the second transition state in the aqueous cleavage of the Sn-N bond of Sn(OH)3-NHSn(OH)3 (a cluster model of the oxidised surface of a nitride of Sn) by F⁻ (3 further explicit waters, etchant at 1 mol/L, a path on which the metal first binds the new group; at this point: Sn-N breaks) was studied in B3LYP-D4/C-PCM, where its r(Sn–N_leaving) equals 3.170 angstrom and its absolute value of the imaginary frequency equals 121 1/cm.